Simulation summary

Q: What does r2SCAN give for CoCu3Al6 in P3m1?
A: The lattice parameter along the a axis is 4.079 angstrom, the c-axis lattice parameter is 9.841 angstrom, the density is 4.818 g/cm3, the average distance from each atom to its closest neighbor is 2.422 angstrom and the minimum nearest-neighbour distance is 2.381 angstrom.

Q: What does PBEsol give for a (100) thin film of MoRu₂Ni (~8 Å slab cut parallel to the {11-20} planes of the hexagonal parent structure)?
A: The lattice parameter along the a axis is 4.598 angstrom, the cell length b is 8.420 angstrom, the average distance from each atom to its closest neighbor is 2.523 angstrom and the thickness d from the bottommost to the topmost atom is 6.586 angstrom.